Computed values

KMgAs (P4/nmm, #129) by r2SCAN => net spin moment 0.0 Bohr magnetons per atom